Simulation summary

crystal  space group  system  method  remark  result
gas-phase dissociative electron attachment e⁻ + GaMe(SH) → Ga(SH) + CH3⁻  -  -  B2GP-PLYP-D3(BJ)//ωB97X-D3(BJ)  not checked against measurements  thermochemical threshold energy at 0 K 1.17 eV
Dy2O3  Ia-3, #206  Zn(i) center  r2SCAN with HSE06 band edges  a lower state may be missing; the host's gap may be too narrow; 4f levels left out  transition level above valence band (+2/0) 4.18 eV; transition level below conduction band (+2/0) 1.27 eV; transition level above valence band (0/-1) 4.82 eV; transition level below conduction band (0/-1) 0.63 eV
4H-SiC  -  Si(i) center, 4H polytype, charge +3, spin 1/2, about C3v symmetry, nucleus: C with 4 Si at 1.87 to 1.90 Å, 4.7 Å from the atom with the most spin, mean of 3 alike  PBEsol on HSE06 geometries  this charge is never the stable one  isotropic ¹³C hyperfine coupling a 6.34 MHz; axial ¹³C hyperfine coupling b (A∥ = a + 2b) 0.85 MHz; net spin on the atom (in its Voronoi cell) 0.009 electrons
5L-WS2 in the AbA/CaC/AbA/CaC/AbA configuration  -  sites lettered from the bottom, anions in capitals  rev-vdW-DF2 with spin-orbit coupling  not checked against measurements  valence band maximum relative to the vacuum above (at Γ) -5.381 eV; share of the valence band maximum on layer 1 from the bottom 6 %; share of the valence band maximum on layer 2 from the bottom 24 %; share of the valence band maximum on layer 3 from the bottom 40 %; share of the valence band maximum on layer 4 from the bottom 24 %; share of the valence band maximum on layer 5 from the bottom 6 %
TiZrPb2O6  R3m, #160  Mo(i) center  DFT (r2SCAN)  the spin is unsure; a lower state may be missing; this charge state isn't settled  local moment on the Mo atom (charge -1, in its PAW sphere) 0.97 μB
pair of neutral N and Re atoms in vacuum  -  lowest electronic state found, head-on collision, by centre-of-mass energy  scalar-relativistic CCSD(T)  not checked against measurements; lacks spin-orbit coupling, which matters here  distance of closest approach (at 1 eV) 1.312 Å; distance of closest approach (at 3 eV) 1.276 Å; distance of closest approach (at 10 eV) 1.188 Å; distance of closest approach (at 30 eV) 1.048 Å; distance of closest approach (at 100 eV) 0.851 Å
wurtzite Al0.75Sc0.25N doped with 8.33% Ga on the cation sites  -  (0001) film at +1% biaxial strain, one quasi-random Al32Sc12Ga4N48 cell, uniform polarization reversal through the layered hexagonal structure  DFT (PBEsol)  not checked against measurements  switching barrier 203.0 meV per formula unit; energy of the reversed state relative to the start, with the dopants left in place 4.3 meV per formula unit
clean (111) surface of rhodium  -  Ge atom (bonded to 3 Rh of the surface) of reacted GeCl4 (split into Ge (on Rh) and 4 × Cl (on Rh)), coverage 1.01 per nm²  PBEsol ΔSCF on r2SCAN+rVV10 geometries  its lab check passed, but had no case like this; a 3p hole stands in for the 3d one; other products may be lower  core-level Ge 3d5/2 binding energy (from the Fermi level, calibrated to one measured line) 28.65 eV
reaction of Si(OH)(NH2)2(N(SiH3)2) with H2O in water to form Si(OH)2(NH2)2 and SiH3(NHSiH3)  -  undissociated molecules at 1 mol/L in pure water, no explicit solvent  DLPNO-CCSD(T)/CBS//B3LYP-D4 plus ωB97M-V/SMD solvation  checked against only a few measurements  Gibbs energy of reaction at 25 °C -39.2 kJ/mol
amorphous In-Zn mixed oxide with a molar In-to-Zn ratio of 1:2  -  In atom (bonded to 6 O; 3.81 Å from the defect) at an O vacancy holding one H (charge +1; as H on metal; the missing O was bonded to 4 In; nearest metals In at 1.9 Å, In at 2.2 Å, In at 2.5 Å, Zn at 2.9 Å and In at 2.9 Å)  DFT (r2SCAN)  not checked against measurements; a learned potential made the glass; without the cell's charged background, about 0.2 eV higher per unit of positive charge; with the core hole its sign may differ  initial-state In 1s binding-energy shift (relative to its element's mean in the defect-free film) 0.11 eV; initial-state In 1s binding-energy shift (relative to the same atom without the defect) 0.16 eV
2H-MoS2  P63/mmc, #194  P(i) center  DD-RSH-CAM  a lower state may be missing; this method missed its lab check  transition level above valence band (0/-1) 0.19 eV; transition level below conduction band (0/-1) 1.27 eV
Cl atom elimination from AlClBr2 upon gas-phase electron capture to leave the AlBr2⁻ anion  -  -  r2SCAN-D4//ωB97X-D3(BJ)  not checked against measurements  thermochemical threshold energy at 0 K 2.55 eV